Computed values

## Co₄Fe₃Si [I4/mmm, tetragonal], (101)-oriented surface, top layer half a layer of Co, then Si and, on the other side, top layer half a layer of Co, then Fe, Co, Fe, Co and Fe
r2SCAN results
average surface energy: 2.76 J m-2
average isotropic surface stress (positive = tensile): 2.4 N/m

## beta-Ca₃N₂, Y_Ca defect
HSE06 results
remark: further charges may be stable
(+1/0) defect level above the top of the valence band: 1.70 eV
(+1/0) defect level below the bottom of the conduction band: 0.02 eV

## Ca3C3Cl2 [Cmcm], (100) surface, ending in Ca3C3Cl2 over Ca3C3Cl2, from the bulk band edges
HSE06 results
electron affinity χ: 2.20 eV

## BaCa₂MgO₈Si₂ [P3̄, trigonal], V_Si defect, in the growth that favours it most
r2SCAN with HSE06 band edges results
formation energy E_f of the defect with charge +3 for a Fermi level at the top of the valence band: 0.81 eV
formation energy E_f of the defect with charge +2 for a Fermi level at the top of the valence band: 1.44 eV
formation energy E_f of the defect with charge +1 for a Fermi level at the top of the valence band: 3.17 eV
formation energy E_f of the defect with charge 0 for a Fermi level at the top of the valence band: 5.06 eV
formation energy E_f of the defect with charge -1 for a Fermi level at the top of the valence band: 7.88 eV
formation energy E_f of the defect with charge -2 for a Fermi level at the top of the valence band: 11.09 eV

## P₆Sb₄Se₁₈ [P2₁/c, monoclinic], Br_Se defect, site 4e at 0.43 0.14 0.38
DD-RSH-CAM results
(+1/-1) defect level above the top of the valence band: 1.46 eV
(+1/-1) defect level below the bottom of the conduction band: 0.76 eV

## AgAl₄Au₃Y₂ [P4̄m2, tetragonal], (001)-oriented surface, top layer half a layer of AgAu, then Al
r2SCAN results
Ag surface-atom displacement along the outward normal, referenced to the slab center: -0.34 angstrom
Au surface-atom displacement along the outward normal, referenced to the slab center: -0.55 angstrom

## Bi₂Mg₂Sr [P3̄m1, trigonal], C_Bi defect
HSE06 results
(0/-1) defect level above the top of the valence band: 0.02 eV
(0/-1) defect level below the bottom of the conduction band: 1.10 eV

## Cd₄S₃Se [R3m, rhombohedral], F_S defect, site 3a at 0 0 0.56, in the growth that favours it most
r2SCAN+rVV10 with HSE06 band edges results
formation energy (EF = Eg/2): 0.64 eV